Simulation summary

Ga₂Al₂N₃P (P3m1, no. 156), uniaxially strained by +2.4% along [1-100] / HSE06 / mean density of states in a window of roughly ±0.2 eV centred on EF 0.024 states/eV per atom
RuIn₂ (Fddd, no. 70), P = 3 GPa / HSEsol / mean density of states in a window of roughly ±0.2 eV centred on EF 0.080 states/eV per atom
IrRhIn₂ (Pmmm, no. 47) / r2SCAN / mean density of states in a window of roughly ±0.2 eV centred on EF 0.300 states/eV per atom / average vF 6.807 10⁵ m/s / polarization-averaged intraband plasma energy 5.331 eV / direction-averaged ρλ 14.47 10⁻¹⁶ Ω m²
Nb₃Cu (Pm-3n, no. 223) / HSE06 / mean density of states in a window of roughly ±0.2 eV centred on EF 1.163 states/eV per atom